{"compound": "ordered In₀.₆Ga₀.₄P₀.₄As₀.₆(010) surface", "space_group": "#8", "system": "4.1 Å thin film", "method": "LDA", "ionization potential (IP) [eV]": 5.4}
{"compound": "lanthanum tantalate(101) surface", "space_group": "#88", "system": "14.6 Å thin film", "method": "rMS-RPBEl", "ionization potential (IP) [eV]": 5.1}